Simulation summary

1. Ru₂CaAs₂ (space group I4/mmm), r2SCAN-optimized geometry: DFT-PBEsol ρλ along the a axis at constant λ 25.6 ×10⁻¹⁶ Ω m², ρλ along the c axis at constant λ 14.9 ×10⁻¹⁶ Ω m², ρ0λ from the directionally averaged conductivity in the constant-mean-free-path approximation 20.6 ×10⁻¹⁶ Ω m²